Computed values

compound, system, functional, result
gaseous V(OiPr)2, name: diisopropoxovanadium, ωB97X-D3(BJ), Hirshfeld charge on the V atom 0.39 e; Hirshfeld charge on each isopropoxo ligand -0.20 e; Hirshfeld spin population on the V atom 2.99; Hirshfeld spin population on each isopropoxo ligand 0.01
gaseous VCl3(OEt), name: trichloro(ethoxo)vanadium, ωB97X-D3(BJ), Hirshfeld charge on the V atom 0.42 e; least positive Hirshfeld charge on one Cl atom -0.15 e; most positive Hirshfeld charge on one Cl atom -0.12 e; Hirshfeld charge on the ethoxo ligand -0.01 e; Hirshfeld spin population on the V atom 0.93; lowest Hirshfeld spin population on one Cl atom 0.00
gaseous V(SH)4, name: tetrakis(sulfanyl)vanadium, ωB97X-D3(BJ), Hirshfeld charge on the V atom 0.22 e; Hirshfeld charge on each sulfanyl ligand -0.05 e; Hirshfeld spin population on the V atom 1.04; Hirshfeld spin population on each sulfanyl ligand -0.01
gaseous V(OMe)3⁻, "quartet, anion of: trimethoxovanadium", ωB97X-D3(BJ), Hirshfeld charge on the V atom 0.27 e; Hirshfeld charge on each methoxo ligand -0.42 e; Hirshfeld spin population on the V atom 2.79; Hirshfeld spin population on each methoxo ligand 0.07
gaseous VOF2⁺, "singlet, cation of: difluorooxovanadium", ωB97X-D3(BJ), Hirshfeld charge on the V atom 1.20 e; Hirshfeld charge on the O atom -0.07 e; Hirshfeld charge on each F atom -0.07 e
gaseous V(O)H⁻, "quartet, anion of: hydridooxovanadium", ωB97X-D3(BJ), Hirshfeld charge on the V atom -0.20 e; Hirshfeld charge on the O atom -0.53 e; Hirshfeld charge on the H atom -0.27 e; Hirshfeld spin population on the V atom 3.07; Hirshfeld spin population on the O atom -0.10; Hirshfeld spin population on the H atom 0.02
gaseous V(OH)⁺, "quartet, cation of: hydroxovanadium", ωB97X-D3(BJ), Hirshfeld charge on the V atom 1.06 e; Hirshfeld charge on the hydroxo ligand -0.06 e; Hirshfeld spin population on the V atom 3.01; Hirshfeld spin population on the hydroxo ligand -0.01
gaseous V(NMe2)3⁺, "doublet, cation of: tris(dimethylamido)vanadium", ωB97X-D3(BJ), Hirshfeld charge on the V atom 0.53 e; least positive Hirshfeld charge on one dimethylamido ligand 0.11 e; most positive Hirshfeld charge on one dimethylamido ligand 0.18 e; Hirshfeld spin population on the V atom 1.17; lowest Hirshfeld spin population on one dimethylamido ligand -0.11; highest Hirshfeld spin population on one dimethylamido ligand -0.01